Computed values

* AlGd3O6 (Cmc21, #36), neutral aluminum monovacancy (VAl), 40-atom cell, from the pure elements: DFT-HSE06 (remark: doubtful: it includes the strain energy of another functional's geometry) ΔEf 12.9 eV